DFT results

SiTeSe (C2/m, monoclinic)
functional: r²SCAN+rVV10
interband ε2 (0.5 eV): 1.1
interband ε2 (0.75 eV): 0.68
interband ε2 (1 eV): 0.63
interband ε2 (1.25 eV): 1.6
interband ε2 (1.5 eV): 4.0
interband ε2 (2 eV): 2.4